Calculations on the intermetallic CoCu4Al5(010) surface in C2/m (t_film = 8.0 Å) with LDA (remark: doubtful) yield a density of states within about 0.2 eV of the Fermi level of 0.468 states/eV per atom. Calculations on the (11-20) surface of Co3Al4 in R3m (6.8 Å film) with PBEsol yield a density of states within about 0.2 eV of the Fermi level of 0.827 states/eV per atom, a spin polarisation near the Fermi level of -42.74 % and a largest spin moment on one atom of 1.544 μB. Calculations on the Ti4AuC2As(11-20) surface in P-6m2 (t_film = 7.7 Å) with rMS-RPBEl yield a density of states within about 0.2 eV of the Fermi level of 0.580 states/eV per atom. With PBEsol, we obtain for the Ba2Pt6GeAs(11-20) surface in R-3m (t_film = 10.0 Å) a density of states within about 0.2 eV of the Fermi level of 0.411 states/eV per atom. Calculations on the (101) surface of Hf4NiAl in P4/mcc (6.1 Å film) with HSE06 yield a density of states within about 0.2 eV of the Fermi level of 0.728 states/eV per atom. Calculations on CoNiZn2 in Fm-3m with r2SCAN yield a density of states within about 0.2 eV of the Fermi level of 0.518 states/eV per atom and a mean Fermi velocity of 3.815 10⁵ m/s. With BEEF-vdW, we obtain for the intermetallic Hf2CuGa2(100) surface in P4/mbm (t_film = 6.3 Å) (remark: doubtful) a density of states within about 0.2 eV of the Fermi level of 0.874 states/eV per atom. Calculations on the (100) surface of ScAgGa in Immm (8.9 Å film) with r2SCAN yield a density of states within about 0.2 eV of the Fermi level of 0.745 states/eV per atom. With HSE06, we obtain for the intermetallic HfZr2(10-10) surface in P6/mmm (t_film = 8.6 Å) a density of states within about 0.2 eV of the Fermi level of 0.888 states/eV per atom. Calculations on a (100)-oriented surface of scandium telluride (Sc2Te) in C2/m (t_film = 22.5 Å) with HSE12s yield a density of states within about 0.2 eV of the Fermi level of 0.606 states/eV per atom. With PBEsol, we obtain for hafnium palladium silicide (HfPd2Si2) in I4/mmm a density of states within about 0.2 eV of the Fermi level of 0.496 states/eV per atom. With HSE06, we obtain for a (101) film of intermetallic Mg3AuAg2 (t_film ≈ 9 Å, surface ∥ parent {310}_cubic, outermost Ag → Li) a density of states within about 0.2 eV of the Fermi level of 0.357 states/eV per atom. Calculations on a (110)-oriented surface of lanthanum hydride (La2H5) in I4_1/amd (t_film = 9.7 Å) with HISS yield a density of states within about 0.2 eV of the Fermi level of 0.168 states/eV per atom. With r²SCAN+D3(BJ), we obtain for a sheet of HfNbS2Te2 in P2/m (N = 2 layers) a density of states within about 0.2 eV of the Fermi level of 0.546 states/eV per atom. With r²SCAN+SOC, we obtain for the (111) surface of Pd3Ag in Pm-3m (11.3 Å film) (remark: doubtful) a density of states within about 0.2 eV of the Fermi level of 1.140 states/eV per atom. With HSE06, we obtain for the (100) surface of TiB in Cmcm (9.8 Å film) a density of states within about 0.2 eV of the Fermi level of 0.311 states/eV per atom. Calculations on a (11-20) film of PdAgSn2 (about 10 Å thick, with Bi for the outermost Sn) with LDA yield a density of states within about 0.2 eV of the Fermi level of 0.420 states/eV per atom. With HSE06, we obtain for a (110)-oriented surface of cobalt aluminum silicide (Co2AlSi) in P4/mmm (t_film = 11.4 Å) a density of states within about 0.2 eV of the Fermi level of 0.272 states/eV per atom. With BEEF-vdW, we obtain for vanadium selenide (V2Se3) in Cm a density of states within about 0.2 eV of the Fermi level of 0.651 states/eV per atom. Calculations on a (10-10) film of intermetallic La3RuIn (ca. 13 Å thick, in the ordered crystal's own setting, outermost La sites occupied by Lu) with BLYP yield a density of states within about 0.2 eV of the Fermi level of 0.850 states/eV per atom. Calculations on the intermetallic NbRhAu(110) surface in I4mm (t_film = 9.5 Å) with LDA yield a density of states within about 0.2 eV of the Fermi level of 0.617 states/eV per atom. Calculations on the (100) surface of TiAuAl in I4mm (8.8 Å film) with r²SCAN+rVV10 yield a density of states within about 0.2 eV of the Fermi level of 0.714 states/eV per atom. With LDA, we obtain for TaWAu in P4/nmm a density of states within about 0.2 eV of the Fermi level of 0.733 states/eV per atom. With HSE06, we obtain for intermetallic SrScSn in P4/nmm a density of states within about 0.2 eV of the Fermi level of 0.987 states/eV per atom.